First-principles data

O2 Pb1 in I4/m by r2SCAN meta-GGA -> m*_DOS (electrons) 0.30 mₑ, effective DOS Nc (T = 300 K) 4.1e+18 cm^-3, E_CB2 − E_CB1 2.56 eV, effective hole mass 12 mₑ, m*_DOS,h 12 mₑ, NV (300 K) 1.1e+21 cm^-3